Compound & Case & Method & Remark & Dissociation energy at 0 K [eV] \\
\hline
I atom loss from gas-phase PI$_3$⁻ to give PI$_2$⁻ & - & ωB97M-V//ωB97X-D3(BJ) & not checked against measurements & 1.65 \\
gas-phase dissociation Sn(SiMe3)Cl3⁻ → SnCl3⁻ + SiMe3 & - & ωB97M-V//ωB97X-D3(BJ) & not checked against measurements & 0.66 \\
dissociation of PI$_3$⁻ into PI$_2$ and I⁻ in the gas phase & - & ωB97M-V//ωB97X-D3(BJ) & not checked against measurements & 0.84 \\
gas-phase dissociation SiH2(NCMe)⁻ (in loosely held pieces) → SiH(NCMe)⁻ + H & NCMe: acetonitrile & ωB97M-V//ωB97X-D3(BJ) & not checked against measurements & 2.62 \\
the gas-phase dissociation AsH(OH)⁺ → As(OH) + H⁺ & - & ωB97M-V//ωB97X-D3(BJ) & not checked against measurements & 8.01 \\
gas-phase dissociation AlMe2(NH3)⁺ → AlMe2 + NH3⁺ & - & ωB97M-V//ωB97X-D3(BJ) & not checked against measurements & 6.18 \\
Cl atom loss from gas-phase Si(SiCl$_3$)Cl⁻ to give Si(SiCl$_3$)⁻ & - & ωB97M-V//ωB97X-D3(BJ) & not checked against measurements & 4.17 \\
gas-phase dissociation TeCl(NEtMe)⁺ → TeCl⁺ + NEtMe & - & ωB97M-V//ωB97X-D3(BJ) & not checked against measurements; the ion is at best metastable & 3.03 \\
the gas-phase dissociation Zn(OMe)2⁻ → Zn(OMe) + OCH3⁻ & - & ωB97M-V//ωB97X-D3(BJ) & not checked against measurements & 2.43 \\
dissociation of BiOF⁻ into BiO and F⁻ in the gas phase & - & ωB97M-V//ωB97X-D3(BJ) & not checked against measurements & 2.41 \\
Rh(OH)$_2$ + O⁺ dissociation channel of isolated RhO(OH)$_2$⁺ & - & ωB97M-V//ωB97X-D3(BJ) & not checked against measurements; a ground state's spin is unsure & 7.12 \\
the gas-phase dissociation i-C3F7I⁺ → CF3CFICF2 + F⁺ & parent molecule: heptafluoro-2-iodopropane & ωB97M-V//ωB97X-D3(BJ) & not checked against measurements & 12.45 \\
gas-phase dissociation V(O)Me2⁺ → VMe2⁺ (rearranged) + O & - & ωB97M-V//ωB97X-D3(BJ) & not checked against measurements; unsure, as CCSD(T) disagrees & 4.52 \\
the gas-phase dissociation SnBrI3⁺ → SnI3 + Br⁺ & - & ωB97M-V//ωB97X-D3(BJ) & not checked against measurements & 5.20 \\
dissociation of gas-phase InClI⁺ into InI⁺ and Cl & - & ωB97M-V//ωB97X-D3(BJ) & not checked against measurements & 3.09 \\
PH$_3$⁺ + Mo dissociation channel of gaseous Mo(PH$_3$)⁺ & - & ωB97M-V//ωB97X-D3(BJ) & not checked against measurements & 4.48 \\